Simulation summary

| Crystal | Case | Method | Remark | Result |
|---|---|---|---|---|
| ruthenium thermal ALD on the Ru(10-15) surface by alternating Ru(TMM)(CO)3 and O2 pulses | doses: 10 Pa for 2 s then 100 Pa for 10 s, with 5 s purges, tmm: trimethylenemethane | a mean-field microkinetic model on optB88-vdW//rev-vdW-DF2 (worse than guessing on published processes) | this model missed its lab check; every site acts as a step edge in the model; the precursor already loosens a ligand as it lands; the model has no sink for the precursor's carbon, so any that stays limits growth; saturation is unsure, as dense layers rebuild the surface; no growth of Ru, with solid RuO2 favoured; that may be false, as this functional puts deposition too far uphill; not yet steady | net areal density of Ru atoms added per cycle at 100 °C 0.00 atoms/nm² |
| RuSi growth by thermal ALD on CsCl-type RuSi(110) with Ru/Si termination (Ru(CO)5 pulsed first, Si2H6 second) | doses: 10 Pa for 2 s then 100 Pa for 10 s, with 5 s purges | a mean-field microkinetic model on r²SCAN+rVV10//rev-vdW-DF2 (worse than guessing on published processes) | this model missed its lab check; growth from the precursor alone may be false; the model has no sink for the precursor's carbon, so any that stays limits growth; unlimited, CVD-like growth from an endless supply of gas, off the film's composition, with solid SiC favoured | net areal density of Ru atoms added per cycle at 100 °C 0.25 atoms/nm²; net areal density of Si atoms added per cycle at 100 °C 0.38 atoms/nm² |